Computed values

According to DFT-r2SCAN, Cu2SiSe3 in Cc has a high-frequency dielectric constant of 10.20.
According to DFT-r2SCAN, Ca6TiO8 in Fm-3m has a high-frequency dielectric constant of 3.58, a lowest zone-center optical phonon frequency of 131 cm-1 and a highest zone-centre vibrational frequency including the LO shift of 614 cm-1.
At the DFT-r2SCAN level, GaGeTe in R-3m shows a high-frequency dielectric constant of 10.40.
According to HSE06, on the structure from r2SCAN, copper metavanadate (CuV2O6) in P-1 has a high-frequency dielectric constant of 4.50.
According to DFT-PBEsol, ordered K0.5Na0.5MgSi2O5F in C2/m has a high-frequency dielectric constant of 2.49, a lowest zone-center optical phonon frequency of 59 cm-1 and a highest zone-centre vibrational frequency including the LO shift of 1118 cm-1.
According to DFT-r2SCAN, La2GaAlO6 in R-3 has a high-frequency dielectric constant of 4.48, a lowest zone-center optical phonon frequency of 48 cm-1, a highest zone-centre vibrational frequency including the LO shift of 743 cm-1 and an average frequency ω_avg of the polar lattice vibrations of 182 cm-1.
According to DFT-r2SCAN, ordered MgTe0.8S0.2 in I-4m2 has a high-frequency dielectric constant of 4.83.
At the r2SCANh level, barium tungstate-II shows a high-frequency dielectric constant of 3.83, a lowest zone-center optical phonon frequency of 32 cm-1 and a highest zone-centre vibrational frequency including the LO shift of 943 cm-1.
At the HSE06, on the structure from r2SCAN level, Mn2InMo3Se8 in R-3m shows a high-frequency dielectric constant of 8.41.
At the PBE0 level, zirconium germanate (ZrGeO4) in I4_1/a shows a high-frequency dielectric constant of 4.25, a lowest zone-center optical phonon frequency of 172 cm-1 and a highest zone-centre vibrational frequency including the LO shift of 848 cm-1.
According to HSE06, on the structure from r2SCAN+U, Fe7Ti5O18 in P1 has a high-frequency dielectric constant of 5.74.
According to DFT-HSE06, CaGeTe2 in R-3m has a high-frequency dielectric constant of 11.43, a lowest zone-center optical phonon frequency of 48 cm-1 and a highest zone-centre vibrational frequency including the LO shift of 223 cm-1.